ZnAl₂GeN₄ (I4̄2m, #121) was studied in HSE06, where its HSE06 Raman shift of the most intense line above 50 cm⁻¹ equals 761 cm-1, its HSE06-calculated scattering efficiency S of the strongest Raman band above 50 cm⁻¹ equals 66.7 10⁻⁹ per cm and steradian, its HSE06 differential Raman cross section per unit volume summed over all non-LO lines above 50 cm⁻¹ equals 139.2 10⁻⁹ per cm and steradian, its integrated intensity of the strongest Raman mode normalized to the total spectral area, calculated with HSE06 equals 48 % and its ω_max(Γ) in HSE06 without LO-TO splitting equals 761 cm-1.
Within HSE06, trirutile magnesium ditantalate is found to have a HSE06 Raman shift of the most intense line above 50 cm⁻¹ of 704 cm-1, a HSE06-calculated scattering efficiency S of the strongest Raman band above 50 cm⁻¹ of 122.2 10⁻⁹ per cm and steradian, a HSE06 differential Raman cross section per unit volume summed over all non-LO lines above 50 cm⁻¹ of 419.9 10⁻⁹ per cm and steradian, an integrated intensity of the strongest Raman mode normalized to the total spectral area, calculated with HSE06 of 29 % and an ω_max(Γ) in HSE06 without LO-TO splitting of 903 cm-1.
ScGaO₃ (C2/m, #12) was studied in HSE06, where its HSE06 Raman shift of the most intense line above 50 cm⁻¹ equals 437 cm-1, its HSE06-calculated scattering efficiency S of the strongest Raman band above 50 cm⁻¹ equals 39.5 10⁻⁹ per cm and steradian, its HSE06 differential Raman cross section per unit volume summed over all non-LO lines above 50 cm⁻¹ equals 170.9 10⁻⁹ per cm and steradian, its integrated intensity of the strongest Raman mode normalized to the total spectral area, calculated with HSE06 equals 23 % and its ω_max(Γ) in HSE06 without LO-TO splitting equals 749 cm-1.